{"compound": "Ca₂C", "space_group": "Fm3̄m, No. 225", "method": "DFT (LDA)", "lowest zone-center optical phonon frequency (negative if imaginary) [cm⁻¹]": 215.8}
{"compound": "Co₂Al₃", "space_group": "P3̄m1, No. 164", "method": "DFT (r2SCAN)", "lowest zone-center optical phonon frequency (negative if imaginary) [cm⁻¹]": 207.2}
{"compound": "Hf2Zr3Zn", "space_group": "P4/mmm", "method": "DFT-PBEsol", "lowest zone-center optical phonon frequency (negative if imaginary) [cm⁻¹]": 57.41, "ab-plane electron-phonon resistivity at room temperature [μΩ cm]": 57.24, "300 K lattice-scattering resistivity along c [μΩ cm]": 113.9, "electron-phonon mass enhancement parameter λ": 1.230, "mean free path of electrons at room temperature [nm]": 1.776}
{"compound": "Ag₃Cd₂BiO₆", "space_group": "C2/m, No. 12", "system": "-1% equibiaxial strain in (010)", "method": "MACE-MPA-0 (machine-learned potential)", "lowest zone-center optical phonon frequency (negative if imaginary) [cm⁻¹]": 31.71}